Formula, Symmetry, Case, Functional, Remark, Result
SnGeSeTe, Pm, under +3.6% shear between [100] and [010], GLLB-SC, -, hole mass (harmonic mean over directions) 0.493 m_e
silica (SiO2), Ama2, biaxially strained by +1% in the (100) plane, DFT-PBEsol, -, "hole mass (harmonic mean over directions) 3.896 m_e; energy relative to the unstrained cell 0.348 meV/atom; mean in-plane stress, positive in tension 0.651 GPa"
InBAlN3, P21, -, DFT-PBE, -, hole mass (harmonic mean over directions) 0.961 m_e
BAl2AsSb2, P3m1, -, MS2, -, hole mass (harmonic mean over directions) 0.241 m_e
SnTiSr2O6, Fm-3m, biaxially strained by +2% in the (001) plane, DFT-PBEsol, doubtful, hole mass (harmonic mean over directions) 1.131 m_e
ScIn4GaN6, C2/m, -1.6% biaxial strain in the (001) plane, DFT-PBEsol, doubtful, hole mass (harmonic mean over directions) 0.499 m_e
Sn3Ca2BaO9, P4/mmm, -, vdW-DF-cx, doubtful, hole mass (harmonic mean over directions) 1.512 m_e
Ga3AsP2O12, C2, biaxially strained by +0.8% in the (001) plane, DFT-r2SCAN, doubtful, hole mass (harmonic mean over directions) 3.688 m_e